{"compound": "Sn2Zn2SSe3", "space_group": "R3m", "method": "hybrid DFT (HSE06)", "calculated band gap [eV]": 0.77}
{"compound": "Hg4SSe2Te", "space_group": "R3m", "method": "r2SCAN0", "calculated band gap [eV]": 0.00}
{"compound": "Ti2Ni", "space_group": "I4/mmm", "system": "(001)-plane biaxial strain: +2.4%", "method": "HISS", "calculated band gap [eV]": 0.00}
{"compound": "Cs2IF", "space_group": "P4/mmm", "method": "DFT-PBEsol", "calculated band gap [eV]": 3.86}
{"compound": "gold difluoride (AuF2)", "space_group": "Cmce", "method": "HISS", "calculated band gap [eV]": 0.00}
{"compound": "Cd2Sn2As2PSb", "space_group": "C2", "method": "HSE12", "calculated band gap [eV]": 0.57}
{"compound": "Mg2Hg2SSe3", "space_group": "P3m1", "method": "PBE0", "calculated band gap [eV]": 1.69}
{"compound": "CsYS2", "space_group": "R-3m", "method": "OFR2", "calculated band gap [eV]": 2.19}